Calculated properties

1. IrRh3Cu3 (P63/m), (0001) surface, 4.3 Å film: GGA-PBEsol calculated band gap 0.0 eV
2. UAg₂Tl₂Se₄ (C2/m), (010) facet, 8.3 Å film: DFT-LDA electron affinity 4.4 eV
3. Nb₃V₅ (Cmmm), (010) facet, 11.1 Å film: HSE06 hybrid DFT work function 4.9 eV
4. NbMo₂ReS₈ (Pmm2), S-site I (next to 1 Mo and 2 Nb), 1 in 16: optB88-vdW density of states within about 0.4 eV of the Fermi level 0.323 states/eV per atom